First-principles data

When an O atom (bonded to 2 In and 1 Ga at 1.85 to 2.14 Å) (the higher in coupling of 2 such) in melt-quenched amorphous InGaZnO4 (quench rate 270 K/ps) (defect-free, quenched sample 5) is calculated with r2SCAN with semicore states (remark: such values missed their lab check; a learned potential made the glass), the C_Q(¹⁷O) is 5.22 MHz.